First-principles data

Crystal, Symmetry, Method, Result
MgCoP4O12, C2/c, r2SCAN+U, m* of holes at 4° from the c-axis 50 m0
Tl2ZnI4, P21, r2SCAN+rVV10, effective hole mass along a direction tilted 6° from the normal to the a–b plane 0.76 m0; hole effective mass at 6 degrees from the crystallographic a direction 1.8 m0; m_h* (∥ b) 2.3 m0